hydroxylated, reconstructed tetragonal SrTiO3(001) with a SrO termination, twofold Sr-bridging OH and lattice OH, following replacement of 5.0 OH per nm² by Cl (periodic surface cell, 1.21 nm² in area) was studied in r2SCAN+rVV10 (remark: a rebuilt layer, which a real surface needn't reach), where its mean Bader charge before the modification (surface Ti bonded to 1 Cl of the added atoms) equals 2.33 e, its mean Bader charge after the modification (surface Ti bonded to 1 Cl of the added atoms) equals 2.27 e, its mean length of the intact back bonds to O before the modification (surface Ti bonded to 1 Cl of the added atoms) equals 1.930 Å and its mean length of the intact back bonds to O after the modification (surface Ti bonded to 1 Cl of the added atoms) equals 1.913 Å.
initially bare InP(110), after adsorbing 12.2 Br per nm² (1.47 nm² cell) was studied in r2SCAN+rVV10 (remark: a rebuilt layer, which a real surface needn't reach), where its mean Bader charge before the modification (lifted surface In bonded to 3 Br of the added atoms) equals 0.87 e, its mean Bader charge after the modification (lifted surface In bonded to 3 Br of the added atoms) equals 1.29 e, its mean length of the intact back bonds to P before the modification (lifted surface In bonded to 3 Br of the added atoms) equals 2.514 Å and its mean length of the intact back bonds to P after the modification (lifted surface In bonded to 3 Br of the added atoms) equals 2.636 Å.
Within r2SCAN+rVV10, AlN(0001), with NH2 on three in four of the top Al atoms and NH3 on the rest, after adsorbing 2.0 HCl per nm² (1.00 nm² cell) (remark: a rebuilt layer, which a real surface needn't reach; the polar slab has an unscreened field) is found to have a mean Bader charge before the modification (lifted surface Al bonded to 1 Cl of the added atoms) of 2.50 e and a mean Bader charge after the modification (lifted surface Al bonded to 1 Cl of the added atoms) of 2.52 e.
Ge(111) with a full Cl monolayer, one per outermost Ge, plus 1.6 adsorbed O per nm² (periodic surface cell, 1.25 nm² in area) was studied in r2SCAN+rVV10 (remark: a rebuilt layer, which a real surface needn't reach), where its mean Bader charge before the modification (surface Ge bonded to 1 O of the added atoms) equals 0.26 e, its mean Bader charge after the modification (surface Ge bonded to 1 O of the added atoms) equals 0.91 e, its mean length of the intact back bonds to Ge before the modification (surface Ge bonded to 1 O of the added atoms) equals 2.445 Å and its mean length of the intact back bonds to Ge after the modification (surface Ge bonded to 1 O of the added atoms) equals 2.436 Å.
Within r2SCAN+rVV10, α-Al2O3(0001) (initially bare) after replacement of 10.2 O/nm² with 2 F per O (periodic surface cell, 1.37 nm² in area) (remark: a rebuilt layer, which a real surface needn't reach) is found to have a mean Bader charge before the modification (lifted surface Al bonded to 5 F of the added atoms) of 2.55 e and a mean Bader charge after the modification (lifted surface Al bonded to 5 F of the added atoms) of 2.64 e.
Within r2SCAN+rVV10, CoSi2(111) with Si–Co–Si trilayer termination and 12.8 S atoms nm⁻² adsorbed on the initially clean surface (periodic surface cell, 1.10 nm² in area) (remark: a rebuilt layer, which a real surface needn't reach) is found to have a mean Bader charge before the modification (lifted surface Si bonded to 4 S of the added atoms) of 0.41 e and a mean Bader charge after the modification (lifted surface Si bonded to 4 S of the added atoms) of 2.62 e.
initially bare Co(0001), after adsorbing 6.3 Cl per nm² (0.63 nm² cell) was studied in r2SCAN+rVV10, where its mean Bader charge before the modification (surface Co bonded to 1 Cl of the added atoms) equals -0.02 e, its mean Bader charge after the modification (surface Co bonded to 1 Cl of the added atoms) equals 0.16 e, its mean length of the intact back bonds to Co before the modification (surface Co bonded to 1 Cl of the added atoms) equals 2.442 Å and its mean length of the intact back bonds to Co after the modification (surface Co bonded to 1 Cl of the added atoms) equals 2.447 Å.
Within r2SCAN+rVV10, initially bare Mo(100), after adsorbing 5.1 H per nm² (0.79 nm² cell) (remark: a rebuilt layer, which a real surface needn't reach; r2SCAN+rVV10's magnetism here may be an artefact) is found to have a mean Bader charge before the modification (surface Mo bonded to 1 H of the added atoms) of -0.10 e, a mean Bader charge after the modification (surface Mo bonded to 1 H of the added atoms) of 0.17 e, a mean length of the intact back bonds to Mo before the modification (surface Mo bonded to 1 H of the added atoms) of 2.704 Å and a mean length of the intact back bonds to Mo after the modification (surface Mo bonded to 1 H of the added atoms) of 2.854 Å.